First-principles data

With rev-vdW-DF2, we obtain for S-site Sb in CdBe3SSe3 [R3m, No. 160] (1/4 substitution) (remark: doubtful) a net spin magnetization integrated over the cell of 0.940 μ_B.
With r²SCAN, we obtain for O-site N (next to 3 Mg and 1 Zn) in MgZn2O3 (magnesium zinc oxide) [P3m1, No. 156] (1/12 substitution) a net spin magnetization integrated over the cell of 1 μ_B and a largest atomic spin magnetic moment of 0.508 μ_B.
Calculations on a neutral Al-on-As antisite (site 3 of 5) in Al8As7Bi [Pmm2, No. 25] (periodic cell with 32 atoms) with GGA-PBE (remark: doubtful: the moment doesn't fit the electron count, so bands are partly filled on this k-mesh) yield a net spin magnetization integrated over the cell of 0.666 μ_B and a largest atomic spin magnetic moment of 0.046 μ_B.
Calculations on Pb-site Al in TiPb2S6 (titanium lead sulfide) [P-3m1, No. 164] (1/8 substitution) with LDA (remark: doubtful) yield a net spin magnetization integrated over the cell of 0.000 μ_B and a largest atomic spin magnetic moment of 0.000 μ_B.
With PBE+D3(BJ), we obtain for the neutral N vacancy (site 2 of 2) in beta-germanium(IV) nitride [P63/m, No. 176] (periodic cell with 28 atoms) (remark: doubtful) a net spin magnetization integrated over the cell of 0.455 μ_B and a largest atomic spin magnetic moment of 0.053 μ_B.
With WC, we obtain for Hg substituting for Ga in GaAlO3 [R3c] (1 in 8) a net spin magnetization integrated over the cell of 1 μ_B and a largest atomic spin magnetic moment of 0.140 μ_B.
With GGA-PBEsol, we obtain for O-site P (next to 1 Si) in sillimanite (Al2SiO5) (1/20 substitution) a net spin magnetization integrated over the cell of 0.999 μ_B and a largest atomic spin magnetic moment of 0.353 μ_B.
With GGA-PBE, we obtain for Al-site Pb (site 1 of 3) in Ga3Al3AsP5 [P1, No. 1] (1/9 substitution) a net spin magnetization integrated over the cell of 0.992 μ_B and a largest atomic spin magnetic moment of 0.111 μ_B.
With GGA-PBEsol, we obtain for the neutral Ga vacancy (4-fold site) in Ga2Al2GeO8 [Cm, No. 8] (periodic cell with 26 atoms) a net spin magnetization integrated over the cell of 3 μ_B and a largest atomic spin magnetic moment of 0.579 μ_B.
With SCAN, we obtain for the neutral P vacancy (site 1 of 2) in Al5P4As [Cm, No. 8] (periodic cell with 30 atoms) a net spin magnetization integrated over the cell of 1 μ_B and a largest atomic spin magnetic moment of 0.057 μ_B.
With GGA-PBE, we obtain for a Mn substitutional in c-silicon (1/54 substitution) a net spin magnetization integrated over the cell of 2.996 μ_B and a largest atomic spin magnetic moment of 2.978 μ_B.
With PW91, we obtain for Zn-site Sb in MgZnF4 (magnesium zinc fluoride) [P-421m, No. 113] (1/4 substitution) a net spin magnetization integrated over the cell of 1 μ_B and a largest atomic spin magnetic moment of 0.323 μ_B.
With GGA-PBEsol, we obtain for a neutral Ga-on-Te antisite (next to 3 Ga) in a sheet of GaAlTe2 (under -0.8% of biaxial strain in its plane, 36-atom cell) (remark: doubtful) a net spin magnetization integrated over the cell of 1 μ_B.
With GGA-PBEsol, we obtain for a neutral Pb vacancy in PbSi3C4 [Pmm2] (32-atom cell) (remark: doubtful: the moment doesn't fit the electron count, so bands are partly filled on this k-mesh) a net spin magnetization integrated over the cell of 1.11 μ_B and a largest atomic spin magnetic moment of 0.183 μ_B.
With PBE+D3(BJ), we obtain for Bi substituting for Sn in vacancy-ordered double perovskite Rb2SnCl6 [Fm-3m] (1 in 4) a net spin magnetization integrated over the cell of 0.976 μ_B and a largest atomic spin magnetic moment of 0.143 μ_B.
With r²SCAN+D3(BJ), we obtain for I-site Se in CdI2-type magnesium iodide (1/18 substitution) a net spin magnetization integrated over the cell of 0.999 μ_B and a largest atomic spin magnetic moment of 0.451 μ_B.
With WC, we obtain for a neutral As vacancy (site 2 of 2) in Ga3PAs2 [P3m1] (24-atom cell) (remark: doubtful) a net spin magnetization integrated over the cell of 0.488 μ_B and a largest atomic spin magnetic moment of 0.039 μ_B.
With HSE06, we obtain for a neutral Ru-on-Ge antisite in RuGe (ruthenium germanide) [Pm-3m, No. 221] (periodic cell with 32 atoms) (remark: doubtful) a net spin magnetization integrated over the cell of 0.247 μ_B and a largest atomic spin magnetic moment of 0.071 μ_B.
With GGA-PBE, we obtain for Cd-site Bi (site 1 of 3) in CdZnTe2 (cadmium zinc telluride) [P3m1, No. 156] (1/9 substitution) (remark: doubtful: the moment doesn't fit the electron count, so bands are partly filled on this k-mesh) a net spin magnetization integrated over the cell of 0.570 μ_B and a largest atomic spin magnetic moment of 0.115 μ_B.
With GGA-PBEsol, we obtain for Al-site Cd in 2H-silver aluminum oxide (1/8 substitution) a net spin magnetization integrated over the cell of 0.996 μ_B and a largest atomic spin magnetic moment of 0.099 μ_B.
With GGA-PBEsol, we obtain for Hg substituting for In in InAl3AsSb3 [R3m] (1 in 4) (remark: doubtful: the moment doesn't fit the electron count, so bands are partly filled on this k-mesh) a net spin magnetization integrated over the cell of 0.614 μ_B and a largest atomic spin magnetic moment of 0.065 μ_B.
Calculations on Cd substituting for Li in LiAuS [Fddd] (1 in 8) with r²SCAN+D4 (remark: doubtful: the moment doesn't fit the electron count, so bands are partly filled on this k-mesh) yield a net spin magnetization integrated over the cell of 0.778 μ_B and a largest atomic spin magnetic moment of 0.130 μ_B.
With r²SCAN+rVV10, we obtain for Al-site Zn (site 3 of 4) in Al4TeSeS2 [P3m1, No. 156] (1/16 substitution) (remark: doubtful: the moment doesn't fit the electron count, so bands are partly filled on this k-mesh) a net spin magnetization integrated over the cell of 0.556 μ_B and a largest atomic spin magnetic moment of 0.083 μ_B.
With GGA-PBE, we obtain for Ag-site Mg (6-fold site) in Ag2PbO2 (silver plumbite) [C2/c, No. 15] (doped with 12.5% magnesium) (remark: doubtful) a net spin magnetization integrated over the cell of 0.103 μ_B and a largest atomic spin magnetic moment of 0.006 μ_B.
With GGA-PBEsol, we obtain for the neutral N vacancy (next to 1 Al and 3 Ga) in Ga6InAlN8 (gallium indium aluminum nitride) [P-42m, No. 111] (periodic cell with 32 atoms) (remark: doubtful) a net spin magnetization integrated over the cell of 0.328 μ_B and a largest atomic spin magnetic moment of 0.038 μ_B.
Calculations on the neutral Au vacancy in SrAu2O4 (strontium gold oxide) [I41/a, No. 88] (periodic cell with 28 atoms) with optB88-vdW yield a net spin magnetization integrated over the cell of 3 μ_B and a largest atomic spin magnetic moment of 0.562 μ_B.
With PW91, we obtain for Cu substituting for Ca in CaPbS2 [R-3m] (1 in 7) (remark: doubtful) a net spin magnetization integrated over the cell of 0.001 μ_B and a largest atomic spin magnetic moment of 0.001 μ_B.
Calculations on the neutral Sc vacancy (site 1 of 2) in Sc3In2N5 (scandium indium nitride) [C2/m, No. 12] (periodic cell with 30 atoms) with GGA-PBE (remark: doubtful: the moment doesn't fit the electron count, so bands are partly filled on this k-mesh) yield a net spin magnetization integrated over the cell of 0.530 μ_B and a largest atomic spin magnetic moment of 0.055 μ_B.
Calculations on a neutral Nb-on-La antisite in Ba2LaNbO6 [C2/m] (40-atom cell) with r²SCAN+D3(BJ)-ATM (remark: doubtful: the moment doesn't fit the electron count, so bands are partly filled on this k-mesh) yield a net spin magnetization integrated over the cell of 0.889 μ_B and a largest atomic spin magnetic moment of 0.371 μ_B.
With TPSS, we obtain for a neutral Nb-on-Y antisite (site 2 of 2) in Y2TaNbO8 (yttrium tantalum niobium oxide) [P2, No. 3] (periodic cell with 24 atoms) a net spin magnetization integrated over the cell of 2 μ_B and a largest atomic spin magnetic moment of 1.128 μ_B.
Calculations on Si-site Fe in GeSiO4 [Cmmm, No. 65] (1/4 substitution) with PBEsol+U yield a net spin magnetization integrated over the cell of 4.03 μ_B and a largest atomic spin magnetic moment of 3.789 μ_B.
Calculations on Sb-site Mo in BSbO4 [I41/amd, No. 141] (doped with 12.5% molybdenum) with GGA-PBEsol yield a net spin magnetization integrated over the cell of 0.969 μ_B and a largest atomic spin magnetic moment of 0.526 μ_B.